PBEsol gives Ga4P3Bi (I-42m) an extinction coefficient k at 193 nm of 2.605.